PET-OMat-S (machine-learned potential) predicts that Pt₃Co₂Ni (Cmmm, No. 65) has a B_0 of 176 GPa.

PET-OMAD-S (machine-learned potential) predicts that Pt₆GaAs (P4/mmm, No. 123) has a B_0 of 218 GPa.